Q: What does GGA-PBEsol give for Y2MnS4 (Fd-3m)?
A: The length of lattice vector a is 10.93 Å, the crystal density is 3.676 g/cc, the nearest-neighbor distance averaged over all atoms is 2.492 Å and the mean S–neighbor distance (4 nearest neighbors) is 2.633 Å.
In experiments on Y2MnS4 (orthorhombic, Cmcm), the density is 3.975 g/cm³ (X-ray density).